{"formula": "calcium fluoride (CaF2)", "sg": "Fm-3m", "case": "boron diffusing interstitially, path: the lowest for long-range travel, charge -1", "xc": "PBEsol", "remark": "a rival form or path lies close; the supercell may bias an open shell's anisotropy; not checked against measurements", "slope of the migration barrier with tensile biaxial strain in the (001) plane (minimum over orientations) [meV/%]": -63, "slope of the migration barrier with tensile biaxial strain in the (001) plane (maximum over orientations) [meV/%]": 37, "slope of the migration barrier with tensile strain under uniaxial stress along [110] (minimum over orientations) [meV/%]": -80, "slope of the migration barrier with tensile strain under uniaxial stress along [110] (maximum over orientations) [meV/%]": 47}